Calculations on a neutral Si vacancy (next to 5 Pt, 2 Si and 1 Ti) in TiPt3Si3Ge (Pm) (32-atom cell, from the pure elements) with HSE06 (remark: doubtful: it includes the strain energy of another functional's geometry) yield a ΔE_f of 0.58 eV. Calculations on the (110) face of orthorhombic MgCdTe2 (Pmc2_1) (11.9 Å slab) with PBEsol yield a specific surface energy of 0.29 J/m². Calculations on a Ta atom occupying a Zr lattice site in tetragonal ZrTiIr2Co2Zn2 (P-4m2) (on 1 of 4 sublattice sites) with HSE06 (remark: doubtful: it includes the strain energy of another functional's geometry) yield a substitution energy of 0.60 eV. With PET-OMAD-S (machine-learned potential), we obtain for the (110) face of monoclinic La8Ag2Al (C2/m) (14.8 Å slab) a specific surface energy of 0.76 J/m². Calculations on neutral Ru on the Ta site in monoclinic TaRu5 (C2/c) (36-atom supercell) with HSE06 yield a N(E) within ~0.4 eV of E_F of 0.764 states/eV per atom. Calculations on a neutral Ba vacancy defect (site 1 of 3) in orthorhombic Ba5Ag2Sn (Fmmm) (32-atom supercell) with r²SCAN yield a N(E) within ~0.4 eV of E_F of 0.865 states/eV per atom. With r²SCAN, we obtain for hexagonal Ca3As2P (P-62m) a cell parameter a of 7.777 angstrom and a unit-cell parameter c of 5.858 angstrom. Calculations on a neutral Sb vacancy defect (next to 2 Ga and 2 In) in triclinic InGa3AlSb5 (P1) (30-atom supercell) with LDA yield a calculated energy separation between the highest filled and lowest empty states of 0.000 eV. With AM05, we obtain for the (100) face of orthorhombic Rb2KOCl (Cmcm) (8.2 Å slab) (remark: doubtful: the pseudopotential, basis or grid may have caused an error) an electron affinity χ of 0.41 eV. Calculations on the (001) face of monoclinic Ta2RuPt (C2/m) (9.7 Å slab) with HISS+SOC (remark: doubtful: it includes the strain energy of another functional's geometry) yield a specific surface energy of 2.47 J/m². Calculations on a thin (11-20)-oriented layer of Y2CF2 (approximately 7 Å thick, indexed in the ordered unit cell, with Lu on the outermost Y sites) with HSEsol yield a calculated bandgap of 1.94 eV. Calculations on a neutral Pb vacancy defect in rhombohedral Pb2CdSnSe4 (R-3m) (32-atom supercell, referenced to the pure elements) with PBEsol yield a ΔE_f of 1.54 eV. With PBEsol, we obtain for tetragonal UOTe (P4/nmm) (remark: doubtful) a N(E) within ~0.4 eV of E_F of 1.692 states/eV per atom and a spin polarisation of the electronic states near the Fermi level of 91.84 %. Calculations on the (100) face of orthorhombic SrAs (Immm) (9.1 Å slab) with r²SCAN yield an ionization potential of 2.85 eV. With PBEsol, we obtain for Cs2N3Cl (P4/mbm) an electron effective mass m* of 0.72 m_0. With PBEsol, we obtain for the (10-10) face of hexagonal Ca6Pd2Ge (P-62m) (13.4 Å slab) a work function of 2.81 eV. Calculations on I substituting for Se in Y3Sb2Se (P-3m1) (1 in 4) with TM yield a N(E) within ~0.4 eV of E_F of 0.368 states/eV per atom. Calculations on the (100) face of tetragonal LaRhSiN (P4/nmm) (5.9 Å slab) with HSE06 yield a N(E) within ~0.2 eV of E_F of 0.477 states/eV per atom. Calculations on the (10-10) face of hexagonal Ta2RuFe3 (P6_3/mmc) (8.2 Å slab) with HSE06 yield a work function of 4.30 eV. With r²SCAN, we obtain for a Sc atom occupying a Nb lattice site (next to 4 Nb and 4 Ti) in tetragonal TiNb3 (P4/mmm) (16.7% Sc-doped) a unit-cell parameter c of 3.305 angstrom, an average nearest-neighbor distance at the 8-coordinate dopant site of 2.870 angstrom and a relative change in volume per atom of 2.680 %. With EV93, we obtain for the (100) face of tetragonal Y2VAsO8 (I-4m2) (10.6 Å slab) an electron affinity χ of 3.49 eV. Calculations on Ge substituting for Ga (next to 1 As and 3 Sb) in InGa3As3Sb (P3m1) (1 in 12) with PET-OMat-S+D3(BJ) (machine-learned potential) yield a substitution energy of 0.63 eV. Calculations on a S atom occupying a P lattice site (site 2 of 4) in triclinic In6GaP7 (P1) (on 1 of 14 sublattice sites) with PBEsol (remark: doubtful) yield a substitution energy of 0.06 eV. With PBEsol, we obtain for the (100) face of monoclinic PtPdZn4 (C2/m) (12.2 Å slab) a specific surface energy of 1.11 J/m². Calculations on tetragonal Mg2Sc2Co (I4/mmm) with mBEEF yield a N(E) within ~0.4 eV of E_F of 0.404 states/eV per atom, a spin polarisation of the electronic states near the Fermi level of 14.81 % and a highest spin magnetic moment among all atomic sites of 1.369 Bohr magnetons. With r²SCAN, we obtain for monoclinic RuRhTe4 (P2_1/c) a cell parameter a of 6.458 angstrom, a lattice parameter b of 6.475 angstrom and a unit-cell parameter c of 6.473 angstrom. With HISS, we obtain for the (101) face of tetragonal HfTi2Al4 (I4/mmm) (16.6 Å slab) a work function of 4.50 eV. With HSE06, we obtain for a neutral Mg vacancy (6-fold site) in BaMg2 (P63/mmc) (36-atom cell) a N(E) within ~0.4 eV of E_F of 0.700 states/eV per atom. Calculations on Ge substituting for Al (site 2 of 2) in In4Al2NP5 (Pm) (1 in 4) with LDA (remark: doubtful: it includes the strain energy of another functional's geometry) yield a substitution energy of 1.53 eV. Calculations on orthorhombic Ba4Mg4AsP3O2 (Amm2) with M06-SX (remark: doubtful: it includes the strain energy of another functional's geometry) yield an excess enthalpy over a mechanical mixture of I4/mmm Ba2Mg2As2O and I4/mmm Ba2Mg2P2O of 1.757 meV/atom. With r2SCAN+D3(BJ), we obtain for an As atom occupying an O lattice site (3-fold site) in rhombohedral HfNb3O6 (R-3) (on 1 of 24 sublattice sites) a substitution energy of 6.95 eV. With LDA, we obtain for an Ir atom occupying an Y lattice site in AlB2-type YB2 (P6/mmm) (on 1 of 8 sublattice sites) a N(E) within ~0.4 eV of E_F of 0.224 states/eV per atom.